At the r2SCAN level, W2Rh (space group I4/mmm, #139) shows a partial DOS of W 5d states at EF per eV and W atom of 0.31 and a partial DOS of Rh 4d states at EF per eV and Rh atom of 0.24.